First-principles data

Task: estimate the r2SCAN meta-GGA result for an O atom (bonded to 3 Ga; to 1 In and 2 Ga without the defect; 3.19 Å from the defect) at interstitial H (charge -1; as a hydroxyl; nearest metals Zn at 2.4 Å, In at 2.6 Å, In at 2.6 Å, Zn at 2.8 Å and In at 3.2 Å) in non-crystalline InGaZnO4 (remark: not checked against measurements; a learned potential made the glass; it may ionize in a larger cell; metals trap two of the electrons, and in HSE06 such forms are almost never as stable as charge +1; includes a lasting rearrangement of the glass; without the cell's charged background, about 0.2 eV higher per unit of positive charge; with the core hole its sign may differ).
Answer: ΔEB(O 1s, initial state) with respect to the pristine-film O average -0.19 eV and initial-state O 1s core-level binding energy shift relative to the same atom in the defect-free structure -0.62 eV